{"compound": "TiVMo2N4", "space_group": "P-6m2", "system": "2 + 2 superlattice", "method": "PBEsol", "volume per atom [Å3/atom]": 9.4}
{"compound": "Cu3TeSe", "space_group": "P4mm", "system": "1 + 1 superlattice", "method": "PET-OMat-S (machine-learned potential)", "formation energy from the elements [eV per atom]": -0.09}
{"compound": "NbTaN₂", "space_group": "P-6m2", "method": "PET-OMat-S (machine-learned potential)", "volume per atom [Å3/atom]": 11.0}
{"compound": "TiHfN₂", "space_group": "C2/m", "method": "LDA", "calculated bandgap energy [eV]": 0.00}
{"compound": "InGaAl2N4", "space_group": "P3m1", "system": "2 + 2 superlattice", "method": "LDA", "volume per atom [Å3/atom]": 11.6}
{"compound": "B₂CTe", "system": "2D sheet, bilayer, one layer rotated by 180°, B directly above Te", "method": "LDA", "remark": "doubtful", "vacuum work function [eV]": 3.37}
{"compound": "TlLuPI", "system": "2D sheet", "method": "vdW-DF-cx", "remark": "doubtful", "electron affinity χ [eV]": 3.23}
{"compound": "TiWV2O8", "space_group": "P2", "system": "1 + 1 superlattice", "method": "r2SCAN", "net spin moment [μ_B/atom]": 0.33}